Simulation summary

With r2SCAN meta-GGA, we obtain for a Zn atom (with a share of the trapped electrons; neighbours O at 1.91, 1.97 and 2.32 Å; nearest metal Zn at 2.48 Å; 4.25 Å from the defect) at interstitial H (charge -1; as a hydroxyl; nearest metals Zn at 2.4 Å, Zn at 2.5 Å, In at 2.6 Å, Zn at 2.7 Å and In at 2.9 Å) in amorphous oxide of In and Zn in the atomic ratio 1:5 (remark: a learned potential made the glass; it may ionize in a larger cell; metals trap two of the electrons, and in HSE06 such forms are almost never as stable as charge +1) a gain of s electrons in the atom's sphere (relative to the same atom without the defect) of 0.09.
Calculations on CH3CH(CH)O adsorbed on Si/Ti-terminated C54-TiSi2(131) (axes a < b < c) with RPBE//rev-vdW-DF2 (remark: the same calculation in rev-vdW-DF2 missed its lab check) yield a formation energy (against CH4(g), H2O(g) and H2(g)) of 2.55 eV.